An O atom (bonded to 3 Ga; 3.58 Å from the defect) at an O vacancy holding one H (charge -1; as H on metal; the missing O was bonded to 3 Ga; nearest metals Ga at 1.6 Å, Ga at 1.7 Å, Ga at 2.2 Å, Ga at 3.2 Å and Ga at 3.3 Å) in gallium zinc oxide (amorphous, 5 Ga per 1 Zn) was studied in r2SCAN (remark: not checked against measurements; a learned potential made the glass; metals trap two of the electrons; without the cell's charged background, about 0.2 eV higher per unit of positive charge; with the core hole its sign may differ), where its O 1s XPS binding energy shift (initial-state approximation) referenced to the mean of all O sites in the defect-free film equals -0.28 eV and its initial-state contribution to the O 1s binding energy shift, referenced to the same atom with no defect present equals -0.07 eV.
Within r2SCAN, an O atom (bonded to 1 In and 2 Zn; 3.13 Å from the defect) at interstitial H (charge -1; as H on metal; nearest metals Zn at 1.8 Å, In at 2.0 Å, Zn at 2.0 Å, Ga at 3.1 Å and Zn at 3.6 Å) in amorphous In-Ga-Zn-O (In:Ga:Zn = 1:3:2) (remark: not checked against measurements; a learned potential made the glass; usually not the lowest form at this charge; includes a lasting rearrangement of the glass; without the cell's charged background, about 0.2 eV higher per unit of positive charge; with the core hole its sign may differ) is found to have an O 1s XPS binding energy shift (initial-state approximation) referenced to the mean of all O sites in the defect-free film of -0.80 eV and an initial-state contribution to the O 1s binding energy shift, referenced to the same atom with no defect present of 0.18 eV.
Within r2SCAN, an O atom (bonded to 1 In and 3 Zn; 3.49 Å from the defect) at interstitial H (charge -1; as H on metal; nearest metals Zn at 1.7 Å, Zn at 1.7 Å, Zn at 2.6 Å, Zn at 2.7 Å and Zn at 2.9 Å) in indium zinc oxide (amorphous, 1 In per 2 Zn) (remark: not checked against measurements; a learned potential made the glass; usually not the lowest form at this charge; includes a lasting rearrangement of the glass; without the cell's charged background, about 0.2 eV higher per unit of positive charge; with the core hole its sign may differ) is found to have an O 1s XPS binding energy shift (initial-state approximation) referenced to the mean of all O sites in the defect-free film of -0.36 eV and an initial-state contribution to the O 1s binding energy shift, referenced to the same atom with no defect present of -0.24 eV.
Within r2SCAN, an O atom (bonded to 2 In and 2 Ga; 2.57 Å from the defect) at an O vacancy with one H 2.1 Å away (charge -1; as H on metal; the missing O was bonded to 2 Ga and 1 Zn; the metals nearest to the vacant site are Ga at 1.6 Å, Zn at 1.9 Å, Ga at 1.9 Å, Ga at 2.7 Å and Zn at 3.4 Å) in amorphous In-Ga-Zn-O (In:Ga:Zn = 2:1:1) (remark: not checked against measurements; a learned potential made the glass; it may ionize in a larger cell; metals trap two of the electrons, and in HSE06 such forms are almost never as stable as charge +1; without the cell's charged background, about 0.2 eV higher per unit of positive charge; with the core hole its sign may differ) is found to have an O 1s XPS binding energy shift (initial-state approximation) referenced to the mean of all O sites in the defect-free film of 0.33 eV and an initial-state contribution to the O 1s binding energy shift, referenced to the same atom with no defect present of 0.07 eV.
An O atom (bonded to 2 In and 1 Ga; 3.54 Å from the defect) at an O vacancy holding one H (charge +1; as H on metal; the missing O was bonded to 1 In, 2 Ga and 1 Zn; nearest metals Ga at 1.9 Å, In at 2.4 Å, Zn at 2.5 Å, Ga at 2.6 Å and Ga at 3.5 Å) in amorphous In-Ga-Zn-O (In:Ga:Zn = 3:2:1) was studied in r2SCAN (remark: not checked against measurements; a learned potential made the glass; without the cell's charged background, about 0.2 eV higher per unit of positive charge; with the core hole its sign may differ), where its O 1s XPS binding energy shift (initial-state approximation) referenced to the mean of all O sites in the defect-free film equals -0.64 eV and its initial-state contribution to the O 1s binding energy shift, referenced to the same atom with no defect present equals 0.00 eV.
An O atom (bonded to 3 In and 1 Zn; 3.20 Å from the defect) at an O vacancy with one H 4.4 Å away (charge -1; as H on metal; the missing O was bonded to 2 In and 2 Zn; the metals nearest to the vacant site are In at 1.8 Å, In at 2.0 Å, Zn at 2.2 Å, Zn at 3.2 Å and In at 3.5 Å) in indium zinc oxide (amorphous, 2 In per 1 Zn) was studied in r2SCAN (remark: not checked against measurements; a learned potential made the glass; the structure isn't a minimum in HSE06; it may ionize in a larger cell; metals trap two of the electrons, and in HSE06 such forms are almost never as stable as charge +1; without the cell's charged background, about 0.2 eV higher per unit of positive charge; with the core hole its sign may differ), where its O 1s XPS binding energy shift (initial-state approximation) referenced to the mean of all O sites in the defect-free film equals -0.27 eV and its initial-state contribution to the O 1s binding energy shift, referenced to the same atom with no defect present equals -0.34 eV.
Within r2SCAN, an O atom (bonded to 2 In and 2 Zn; 3.16 Å from the defect) at interstitial H (charge -1; as a hydroxyl; nearest metals Zn at 2.4 Å, Ga at 2.4 Å, Zn at 2.4 Å, Zn at 2.7 Å and Ga at 3.1 Å) in amorphous In-Ga-Zn-O (In:Ga:Zn = 2:1:3) (remark: not checked against measurements; a learned potential made the glass; it may ionize in a larger cell; metals trap two of the electrons, and in HSE06 such forms are almost never as stable as charge +1; without the cell's charged background, about 0.2 eV higher per unit of positive charge; with the core hole its sign may differ) is found to have an O 1s XPS binding energy shift (initial-state approximation) referenced to the mean of all O sites in the defect-free film of 0.20 eV and an initial-state contribution to the O 1s binding energy shift, referenced to the same atom with no defect present of 0.10 eV.
An O atom (bonded to 1 In and 2 Ga; 3.60 Å from the defect) at interstitial H (charge +1; as a hydroxyl; nearest metals Ga at 2.4 Å, In at 2.6 Å, Zn at 2.7 Å, Ga at 2.9 Å and Zn at 3.4 Å) in a-InGaZnO₄ (low density, 5.24 g/cc) was studied in r2SCAN (remark: not checked against measurements; a learned potential made the glass; without the cell's charged background, about 0.2 eV higher per unit of positive charge; with the core hole its sign may differ), where its O 1s XPS binding energy shift (initial-state approximation) referenced to the mean of all O sites in the defect-free film equals 0.27 eV and its initial-state contribution to the O 1s binding energy shift, referenced to the same atom with no defect present equals 0.03 eV.
Within r2SCAN, an O atom (bonded to 1 Ga and 2 Zn; 3.09 Å from the defect) at interstitial H (charge -1; as a hydroxyl; nearest metals Ga at 2.4 Å, Ga at 2.4 Å, Ga at 2.6 Å, Ga at 2.9 Å and Ga at 3.0 Å) in amorphous Ga-Zn oxide (Ga:Zn = 2:1) (remark: not checked against measurements; a learned potential made the glass; metals trap two of the electrons; includes a lasting rearrangement of the glass; without the cell's charged background, about 0.2 eV higher per unit of positive charge; with the core hole its sign may differ) is found to have an O 1s XPS binding energy shift (initial-state approximation) referenced to the mean of all O sites in the defect-free film of -0.36 eV and an initial-state contribution to the O 1s binding energy shift, referenced to the same atom with no defect present of 0.03 eV.
Within r2SCAN, an O atom (bonded to 1 In, 1 Ga and 1 Zn; 2.71 Å from the defect) at interstitial H (charge +1; as a hydroxyl; nearest metals Zn at 2.3 Å, Ga at 2.5 Å, Zn at 2.5 Å, In at 2.7 Å and Ga at 2.9 Å) in amorphous In-Ga-Zn-O (In:Ga:Zn = 2:1:2) (remark: not checked against measurements; a learned potential made the glass; without the cell's charged background, about 0.2 eV higher per unit of positive charge; with the core hole its sign may differ) is found to have an O 1s XPS binding energy shift (initial-state approximation) referenced to the mean of all O sites in the defect-free film of -0.40 eV and an initial-state contribution to the O 1s binding energy shift, referenced to the same atom with no defect present of -0.19 eV.
Within r2SCAN, an O atom (bonded to 2 Ga and 1 Zn; 3.48 Å from the defect) at an O vacancy with one H 3.3 Å away (charge -1; as H on metal; the missing O was bonded to 2 Ga and 1 Zn; the metals nearest to the vacant site are In at 1.5 Å, Ga at 1.8 Å, Zn at 2.1 Å, In at 3.2 Å and Ga at 3.3 Å) in amorphous In-Ga-Zn-O (In:Ga:Zn = 1:2:1) (remark: not checked against measurements; a learned potential made the glass; metals trap two of the electrons, and in HSE06 such forms are almost never as stable as charge +1; without the cell's charged background, about 0.2 eV higher per unit of positive charge; with the core hole its sign may differ) is found to have an O 1s XPS binding energy shift (initial-state approximation) referenced to the mean of all O sites in the defect-free film of -0.14 eV and an initial-state contribution to the O 1s binding energy shift, referenced to the same atom with no defect present of -0.02 eV.
Within r2SCAN, an O atom (bonded to 2 In and 1 Ga; 2.77 Å from the defect) at an O vacancy holding two H (charge 0; as two H on metals; the missing O was bonded to 2 In and 2 Ga; nearest metals Ga at 2.2 Å, Ga at 2.2 Å, In at 2.3 Å, In at 2.8 Å and In at 3.4 Å) in indium gallium oxide (amorphous, 1 In per 1 Ga) (remark: not checked against measurements; a learned potential made the glass; with the core hole its sign may differ) is found to have an O 1s XPS binding energy shift (initial-state approximation) referenced to the mean of all O sites in the defect-free film of -0.78 eV and an initial-state contribution to the O 1s binding energy shift, referenced to the same atom with no defect present of 0.07 eV.
An O atom (bonded to 4 In; 3.28 Å from the defect) at an O vacancy (charge +2; the missing O was bonded to 2 In and 1 Ga; nearest metals Ga at 2.0 Å, In at 2.2 Å, In at 2.6 Å, In at 3.0 Å and Ga at 3.4 Å) in indium gallium oxide (amorphous, 2 In per 1 Ga) was studied in r2SCAN (remark: not checked against measurements; a learned potential made the glass; without the cell's charged background, about 0.2 eV higher per unit of positive charge; with the core hole its sign may differ), where its O 1s XPS binding energy shift (initial-state approximation) referenced to the mean of all O sites in the defect-free film equals 0.56 eV and its initial-state contribution to the O 1s binding energy shift, referenced to the same atom with no defect present equals 0.09 eV.
Within r2SCAN, an O atom (bonded to 4 In; 3.28 Å from the defect) at interstitial H (charge -1; as H on metal; nearest metals In at 1.7 Å, In at 2.5 Å, In at 3.1 Å, In at 3.3 Å and In at 3.4 Å) in indium zinc oxide (amorphous, 5 In per 1 Zn) (remark: not checked against measurements; a learned potential made the glass; usually not the lowest form at this charge; includes a lasting rearrangement of the glass; without the cell's charged background, about 0.2 eV higher per unit of positive charge; with the core hole its sign may differ) is found to have an O 1s XPS binding energy shift (initial-state approximation) referenced to the mean of all O sites in the defect-free film of 0.11 eV and an initial-state contribution to the O 1s binding energy shift, referenced to the same atom with no defect present of -0.12 eV.
Within r2SCAN, an O atom (of a hydroxyl; neighbours Ga at 1.90 Å (which has 4 O), In at 2.22 Å (6 O), In at 2.47 Å (6 O); H at 1.038 Å; 1.04 Å from the defect) at interstitial H (charge -1; as a hydroxyl; nearest metals Ga at 2.3 Å, Ga at 2.4 Å, In at 2.8 Å, In at 2.8 Å and Zn at 2.9 Å) in amorphous In-Ga-Zn-O (In:Ga:Zn = 1:1:2) (remark: not checked against measurements; a learned potential made the glass; it may ionize in a larger cell; metals trap two of the electrons, and in HSE06 such forms are almost never as stable as charge +1; includes a lasting rearrangement of the glass; without the cell's charged background, about 0.2 eV higher per unit of positive charge; with the core hole its sign may differ) is found to have an O 1s XPS binding energy shift (initial-state approximation) referenced to the mean of all O sites in the defect-free film of 0.92 eV and an initial-state contribution to the O 1s binding energy shift, referenced to the same atom with no defect present of 0.66 eV.
An O atom (bonded to 2 Ga and 1 Zn; 2.86 Å from the defect) at an O vacancy (charge 0; the missing O was bonded to 1 Ga and 2 Zn; nearest metals Ga at 1.5 Å, Zn at 1.5 Å, Zn at 1.9 Å, Ga at 3.0 Å and Zn at 3.3 Å) in gallium zinc oxide (amorphous, 1 Ga per 2 Zn) was studied in r2SCAN (remark: not checked against measurements; a learned potential made the glass; with the core hole its sign may differ), where its O 1s XPS binding energy shift (initial-state approximation) referenced to the mean of all O sites in the defect-free film equals -0.11 eV and its initial-state contribution to the O 1s binding energy shift, referenced to the same atom with no defect present equals -0.19 eV.
Within r2SCAN, an O atom (bonded to 4 Zn; 3.07 Å from the defect) at interstitial H (charge +1; as a hydroxyl; nearest metals Zn at 2.4 Å, Zn at 2.6 Å, Zn at 2.6 Å, Zn at 2.8 Å and Zn at 2.9 Å) in indium zinc oxide (amorphous, 1 In per 5 Zn) (remark: not checked against measurements; a learned potential made the glass; includes a lasting rearrangement of the glass; without the cell's charged background, about 0.2 eV higher per unit of positive charge; with the core hole its sign may differ) is found to have an O 1s XPS binding energy shift (initial-state approximation) referenced to the mean of all O sites in the defect-free film of -0.11 eV and an initial-state contribution to the O 1s binding energy shift, referenced to the same atom with no defect present of 0.00 eV.
Within r2SCAN, an O atom (bonded to 3 Ga; 3.70 Å from the defect) at interstitial H (charge -1; as H on metal; nearest metals Ga at 1.5 Å, In at 2.5 Å, Ga at 2.8 Å, Ga at 2.9 Å and Ga at 3.2 Å) in indium gallium oxide (amorphous, 1 In per 5 Ga) (remark: not checked against measurements; a learned potential made the glass; usually not the lowest form at this charge; without the cell's charged background, about 0.2 eV higher per unit of positive charge; with the core hole its sign may differ) is found to have an O 1s XPS binding energy shift (initial-state approximation) referenced to the mean of all O sites in the defect-free film of 0.06 eV and an initial-state contribution to the O 1s binding energy shift, referenced to the same atom with no defect present of 0.18 eV.
An O atom (bonded to 1 In and 2 Ga; 2.30 Å from the defect) at interstitial H (charge -1; as a hydroxyl; nearest metals Zn at 2.4 Å, Zn at 2.5 Å, Ga at 2.9 Å, Ga at 3.2 Å and In at 3.3 Å) in amorphous In-Ga-Zn-O (In:Ga:Zn = 3:1:2) was studied in r2SCAN (remark: not checked against measurements; a learned potential made the glass; it may ionize in a larger cell; metals trap two of the electrons, and in HSE06 such forms are almost never as stable as charge +1; includes a lasting rearrangement of the glass; without the cell's charged background, about 0.2 eV higher per unit of positive charge; with the core hole its sign may differ), where its O 1s XPS binding energy shift (initial-state approximation) referenced to the mean of all O sites in the defect-free film equals -0.24 eV and its initial-state contribution to the O 1s binding energy shift, referenced to the same atom with no defect present equals -0.35 eV.
Within r2SCAN, an O atom (bonded to 2 In and 2 Zn; 2.92 Å from the defect) at two interstitial H from a split H2 (charge 0; as one H on metal and a hydroxyl; the metals nearest to either H are Zn at 1.7 Å, Zn at 2.0 Å, In at 2.5 Å, In at 2.6 Å and In at 2.6 Å) in amorphous In-Ga-Zn-O (In:Ga:Zn = 5:1:3) (remark: not checked against measurements; a learned potential made the glass; with the core hole its sign may differ) is found to have an O 1s XPS binding energy shift (initial-state approximation) referenced to the mean of all O sites in the defect-free film of -0.12 eV and an initial-state contribution to the O 1s binding energy shift, referenced to the same atom with no defect present of -0.07 eV.
Within r2SCAN, an O atom (bonded to 2 Ga and 1 Zn; 3.55 Å from the defect) at an O vacancy holding one H (charge -1; as H on metal; the missing O was bonded to 1 In, 1 Ga and 1 Zn; nearest metals Ga at 1.5 Å, In at 1.8 Å, Zn at 2.3 Å, In at 3.4 Å and Ga at 3.6 Å) in amorphous In-Ga-Zn-O (In:Ga:Zn = 1:4:1) (remark: not checked against measurements; a learned potential made the glass; metals trap two of the electrons, and in HSE06 such forms are almost never as stable as charge +1; without the cell's charged background, about 0.2 eV higher per unit of positive charge; with the core hole its sign may differ) is found to have an O 1s XPS binding energy shift (initial-state approximation) referenced to the mean of all O sites in the defect-free film of -0.17 eV and an initial-state contribution to the O 1s binding energy shift, referenced to the same atom with no defect present of 0.13 eV.
Within r2SCAN, an O atom (neighbours Zn at 2.07 Å (which has 4 O), In at 2.10 Å (5 O), In at 2.27 Å (4 O), In at 2.29 Å (6 O); 1.7 Å from the defect) at an O vacancy (charge +2; the missing O was bonded to 2 In and 2 Zn; nearest metals In at 2.0 Å, In at 2.2 Å, Zn at 2.6 Å, Zn at 2.9 Å and Zn at 3.1 Å) in amorphous In-Ga-Zn-O (In:Ga:Zn = 3:1:1) (remark: not checked against measurements; a learned potential made the glass; includes a lasting rearrangement of the glass; without the cell's charged background, about 0.2 eV higher per unit of positive charge; with the core hole its sign may differ) is found to have an O 1s XPS binding energy shift (initial-state approximation) referenced to the mean of all O sites in the defect-free film of 0.92 eV and an initial-state contribution to the O 1s binding energy shift, referenced to the same atom with no defect present of 0.78 eV.
An O atom (bonded to 3 Ga; 3.33 Å from the defect) (the higher in shift of 2 such) at an O vacancy (charge +2; the missing O was bonded to 3 Ga; nearest metals Ga at 1.7 Å, Ga at 2.0 Å, Ga at 2.8 Å, Ga at 3.3 Å and Ga at 3.3 Å) in a-Ga₂O₃ was studied in r2SCAN (remark: not checked against measurements; a learned potential made the glass; includes a lasting rearrangement of the glass; without the cell's charged background, about 0.2 eV higher per unit of positive charge; with the core hole its sign may differ), where its O 1s XPS binding energy shift (initial-state approximation) referenced to the mean of all O sites in the defect-free film equals 0.53 eV and its initial-state contribution to the O 1s binding energy shift, referenced to the same atom with no defect present equals 0.35 eV.
Within r2SCAN, an O atom (bonded to 1 In, 1 Ga and 1 Zn; 3.00 Å from the defect) at an O vacancy (charge +2; the missing O was bonded to 1 Ga and 3 Zn; nearest metals Ga at 1.8 Å, Zn at 2.0 Å, Zn at 2.3 Å, Zn at 2.5 Å and Ga at 2.9 Å) in amorphous In-Ga-Zn-O (In:Ga:Zn = 1:1:4) (remark: not checked against measurements; a learned potential made the glass; without the cell's charged background, about 0.2 eV higher per unit of positive charge; with the core hole its sign may differ) is found to have an O 1s XPS binding energy shift (initial-state approximation) referenced to the mean of all O sites in the defect-free film of 0.17 eV and an initial-state contribution to the O 1s binding energy shift, referenced to the same atom with no defect present of 0.77 eV.